Sc2AgAl2 in P4/mbm, neutral Ag-on-Sc antisite, 30-atom cell, from the pure elements / PET-OMat-S (machine-learned potential) / energy of formation: 1.05 eV